Task: estimate the DFT-r2SCAN result for a neutral In vacancy (site 3 of 3) in In3Al2P4Sb (Cm) (30-atom cell).
Answer: max. atomic spin moment m<sub>s</sub> 0.487 μB

Task: estimate the DFT-HSE06 result for the point defect Y<sub>Nb</sub> in hexagonal NbAu<sub>2</sub> (P6/mmm) (1 in every 9 substituted).
Answer: D(E) averaged from about 0.4 eV below to about 0.4 eV above E<sub>F</sub> 0.256 states/eV per atom

Task: estimate the HSE06+D3(BJ) result for the point defect Ir<sub>Si</sub> in orthorhombic SiSe<sub>2</sub> (Ibam) (1 in every 12 substituted) (remark: doubtful).
Answer: calculated widest band gap in the vicinity of the Fermi level 1.150 eV
In experiments on undoped SiSe2 (phase not stated), the band gap is 2.4 eV.

Task: estimate the PET-OMAD-S (machine-learned potential) result for monoclinic TaNb<sub>7</sub>N<sub>12</sub> (Pm).
Answer: isotropic shear modulus μ (Hill approximation) 154.0 GPa, Young's modulus (Voigt–Reuss–Hill average) 396.5 GPa, highest zone-center phonon frequency of the computed cell 726.8 cm^-1, VRH Poisson's ratio 0.288, longitudinal wave velocity of the polycrystalline aggregate 7.817 km s⁻¹ and polycrystalline transverse sound velocity 4.268 km s⁻¹

Task: estimate the DFT-r2SCAN result for monoclinic Ta<sub>11</sub>MoIr<sub>12</sub> (Cm).
Answer: D(E) averaged from about 0.4 eV below to about 0.4 eV above E<sub>F</sub> 0.696 states/eV per atom

Q: What does DFT-HSE06 give for the point defect C<sub>O</sub> in trigonal La<sub>9</sub>Al<sub>3</sub>O<sub>2</sub> (P-3m1) (1 in every 4 substituted)?
A: The energy of substitution is 4.89 eV.

Task: estimate the DFT-PBEsol result for the (110) surface of Mo5Ag (C2/m) (7.7 Å film).
Answer: D(E) averaged from about 0.2 eV below to about 0.2 eV above E<sub>F</sub> 0.864 states/eV per atom

Task: estimate the DFT (LDA) result for a substitutional oxygen impurity at the nitrogen site (site 7 of 8) in InGaAl2N4 (indium gallium aluminum nitride) (P3m1, trigonal) (1 out of 24).
Answer: calculated widest band gap in the vicinity of the Fermi level 0.775 eV and calculated energy gap between occupied and unoccupied states 0.000 eV